r2SCAN meta-GGA run on orthorhombic Ca2 O6 Pu1 (space group Pnnm) finished: ΔE_f = -2.61 eV per atom
r2SCAN+rVV10 run on rhombohedral Bi1 Na1 Te2 (space group R-3m) finished: splitting of the top two valence bands = 0.18 eV
r2SCAN meta-GGA run on orthorhombic Hf1 S5 Tb2 (space group Pnma) finished: splitting of the top two valence bands = 0.13 eV
r2SCAN+rVV10 run on rhombohedral Nb1 S2 (space group R-3m) finished: 450 nm reflectance = 18 %, 550 nm reflectance = 31 %, 633 nm reflectance = 45 %, 650 nm reflectance = 46 %
r2SCAN meta-GGA run on orthorhombic In4 Ir1 Pt1 Sr2 (space group Amm2) finished: NN Ir–In separation = 2.77 Å, NN Pt–In separation = 2.81 Å, NN Sr–Ir separation = 3.07 Å, NN Sr–Pt separation = 3.08 Å
r2SCAN+rVV10 run on monoclinic Mn1 S4 Se2 W2 (space group Pc) finished: electron effective mass along b = 1.8 m_0, electron m* (∥ c) = 5.7 m_0, electron effective mass perpendicular to the bc plane = 30 m_0
r2SCAN+U+rVV10 shifted to the HSE06 gap run on triclinic Cl8 Cu2 Mo1 Tl1 (space group P-1) finished: zero-frequency electronic refractive index = 2.41, ε_inf = 5.80, refractive index at 589 nm = 1.85, double refraction at long wavelengths = 0.406, Δn(589 nm) = 0.464, threshold energy for direct absorption of 1 per micrometer = 0.87 eV
r2SCAN meta-GGA run on tetragonal Co1 Rh8 (space group I4/mmm) finished: volume per atom = 13.5 Å³ per atom
r2SCAN + spin-orbit coupling run on rhombohedral Co1 Pt2 Sc4 (space group R-3m) finished: orbital moment per Co atom for M ∥ [0.50 1 0.27] = 0.054 μ_B, Co orbital moment for magnetization along the a axis = 0.051 μ_B
r2SCAN+rVV10 run on orthorhombic Bi1 Ga1 (space group Cmcm) finished: Ga 4s orbital occupancy per atom = 1.3, occupied Ga 4s band center relative to the Fermi level = -5.61 eV, Ga 4p orbital occupancy per atom = 1.9, occupied Ga 4p band center relative to the Fermi level = -3.96 eV, Bi 6s orbital occupancy per atom = 1.8, occupied Bi 6s band center relative to the Fermi level = -10.79 eV
r2SCAN meta-GGA run on monoclinic Ni1 Pt5 Zn6 (space group P2/m) finished: imaginary dielectric function ε_2 (interband only) at 0.5 eV = 18, imaginary dielectric function ε_2 (interband only) at 0.75 eV = 16, imaginary dielectric function ε_2 (interband only) at 1 eV = 17, imaginary dielectric function ε_2 (interband only) at 1.25 eV = 16, imaginary dielectric function ε_2 (interband only) at 1.5 eV = 16, imaginary dielectric function ε_2 (interband only) at 2 eV = 15
r2SCAN meta-GGA run on tetragonal ordered SrAu2In0.5Al1.5 (space group P-4m2) finished: V_zz at the Sr nucleus = 2.18 ×10²¹ V/m², Sr-site field-gradient asymmetry parameter = 0.15, Sr quadrupolar coupling constant C_Q (absolute value) = 16.1 MHz, maximum strontium nuclear quadrupole resonance (NQR) frequency = 2.68 MHz, V_zz at the In nucleus = -3.31 ×10²¹ V/m², In-site field-gradient asymmetry parameter = 0.00